Calculated properties

## Sn$_{2}$S$_{3}$Te, two-dimensional structure
DFT-HSE06 results
remark: doubtful
IP: 6.1 eV

## GaAg$_{2}$BS$_{4}$ (space group I-4), (100) face, 11.0 Å slab
r2SCAN+rVV10 results
IP: 5.9 eV

## Ba4SbBr5 (space group C2/m), (110) surface, 19.0 Å film
DFT-PBEsol results
IP: 4.0 eV

## V2Se3, sheet
DFT-HSE06 results
remark: doubtful: the k-points may have missed a band edge, or a crossing of bands
IP: 5.2 eV

## Ruddlesden-Popper Fe$_{2}$Sr$_{3}$O$_{6}$, (101) face, 3.7 Å slab
AM05 results
remark: not the ground state
IP: 3.7 eV

## Ga5PAs3Sb (space group Imm2), (010) surface, 4.0 Å film
DFT-HSE06 results
IP: 5.2 eV

## SnZr$_{4}$Se$_{10}$ (space group C2/m), two-dimensional structure, 2 layers thick
r2SCAN+rVV10 results
IP: 6.1 eV

## SnPb$_{3}$MgS$_{5}$ (space group R3m), (11-20) face, 8.1 Å slab
DFT-HSE06 results
remark: doubtful: the cells may differ in a second way, such as a distortion that only some of them made, so their differences needn't come from the stated change
IP: 5.0 eV

## Pb$_{6}$S$_{5}$Te (space group P2/m), (110) face, 7.3 Å slab
DFT-HSE06 results
IP: 5.5 eV

## CdHg4Te5 (space group Imm2), (100) surface, 9.2 Å film
DFT-PBEsol results
IP: 4.9 eV

## FeTlBr$_{3}$ (space group Pnma), (001) face, 7.5 Å slab
optPBE-vdW results
IP: 4.8 eV

## PdNa$_{2}$H$_{4}$ (space group I4/mmm), (101) face, 12.3 Å slab
DFT-HSE06 results
IP: 5.8 eV